First-principles data

ZrNI (R-3m) by r²SCAN+rVV10 (remark: without LO-TO splitting) => top zone-centre optical mode 621 cm^-1